Computed values

## a single Cu adatom at a close-packed step, with Mn in every second site of its edge, of Cu(100)
transition-state theory on PBEsol results
remark: the same calculation in r2SCAN+rVV10 missed its lab check on barriers; the added element's arrangement is assumed
rate per path of hopping on the terrace (25 °C): 51 s⁻¹
rate per path of hopping on the terrace (100 °C): 7800 s⁻¹
rate per path of hopping on the terrace (250 °C): 2.4e+06 s⁻¹
rate per path of hopping on the terrace (400 °C): 5.7e+07 s⁻¹

## Ir/Ir(111), single adatom at an A-type step with alternating Ir and Ta edge atoms
transition-state theory on PBEsol with r²SCAN+rVV10's prefactor results
remark: the same calculation in r2SCAN+rVV10 missed its lab check on barriers; the added element's arrangement is assumed
rate per path of hopping on the terrace (25 °C): 5300 s⁻¹
rate per path of hopping on the terrace (100 °C): 290000 s⁻¹
rate per path of hopping on the terrace (250 °C): 2.8e+07 s⁻¹
rate per path of hopping on the terrace (400 °C): 3.5e+08 s⁻¹

## single Mg atom adsorbed at a close-packed step of Mo(110)
transition-state theory on PBEsol with r²SCAN+rVV10's prefactor results
remark: the same calculation in r2SCAN+rVV10 missed its lab check on barriers
rate per path of hopping on the terrace (25 °C): 1.5e+09 s⁻¹
rate per path of hopping on the terrace (100 °C): 6.7e+09 s⁻¹
rate per path of hopping on the terrace (250 °C): 3.8e+10 s⁻¹
rate per path of hopping on the terrace (400 °C): 1e+11 s⁻¹

## single ruthenium adatom at the Ta-substituted A step (square microfacet) of Ru(0001), Ta in every third edge site
transition-state theory on RPBE with PBEsol's prefactor results
remark: the same calculation in r2SCAN+rVV10 missed its lab check on barriers; the added element's arrangement is assumed
rate per path of hopping on the terrace (25 °C): 34 s⁻¹
rate per path of hopping on the terrace (100 °C): 5500 s⁻¹
rate per path of hopping on the terrace (250 °C): 1.8e+06 s⁻¹
rate per path of hopping on the terrace (400 °C): 4.5e+07 s⁻¹

## Ru/Co(0001) (single adatom, B step, triangular microfacet)
transition-state theory on RPBE results
remark: the same calculation in r2SCAN+rVV10 missed its lab check on barriers; only a scale, as the barrier is under 3 kT
rate per path of hopping on the terrace (100 °C): 1e+11 s⁻¹
rate per path of hopping on the terrace (250 °C): 2.4e+11 s⁻¹
rate per path of hopping on the terrace (400 °C): 3.8e+11 s⁻¹